Computed values

## TlBaO₆I (P312, #149)
WC results
remark: doubtful: it includes the strain energy of another functional's geometry
formation energy: -1.05 eV/atom

## Pt₃TiS₆Te₂ (P3m1, #156)
BEEF-vdW results
formation energy: -0.19 eV/atom

## TiNb6Ga (Amm2)
hybrid DFT (HSE06) results
remark: doubtful: it includes the strain energy of another functional's geometry
formation energy: -0.10 eV/atom

## ZrCo2Si2 (I4/mmm)
OFR2 results
remark: doubtful: it includes the strain energy of another functional's geometry
formation energy: -0.80 eV/atom

## Cs₆B₂SO₅ (Pm, #6)
MACE-MPA-0 (machine-learned potential) results
formation energy: -1.84 eV/atom

## Ga₆PAs₄Sb (P3m1, #156)
hybrid DFT (HSE06) results
formation energy: -0.40 eV/atom

## Al₂Fe₂Re₃Cr (Fmmm, #69)
optB88-vdW results
remark: doubtful: it includes the strain energy of another functional's geometry
formation energy: 0.00 eV/atom

## NiInSn (I4/mmm)
hybrid DFT (HSE06) results
formation energy: -0.18 eV/atom

## AlY₅Sb₆ (R3, #146)
DFT (r2SCAN) results
formation energy: -0.92 eV/atom

## Al₃IrTi (P3m1, #156)
hybrid DFT (HSE06) results
formation energy: -0.59 eV/atom

## InPOTeSe₂ (P1, #1)
SevenNet-l3i5 (machine-learned potential) results
formation energy: -0.58 eV/atom

## PbSnHg₂As₄ (I-42m, #121)
r2SCAN+SOC results
formation energy: 0.00 eV/atom

## PbZn3Se3Te (P3m1)
DFT-PBEsol results
formation energy: -0.46 eV/atom

## YScAuAg (P4mm)
PET-MAD-S 1.6 (machine-learned potential) results
formation energy: -0.60 eV/atom

## ZnLa2 (C2/c)
hybrid DFT (HSE06) results
remark: doubtful: it includes the strain energy of another functional's geometry
formation energy: -0.10 eV/atom

## ordered W₀.₅Mo₀.₅C (P-6, #174)
hybrid DFT (HSE06) results
formation energy: 0.11 eV/atom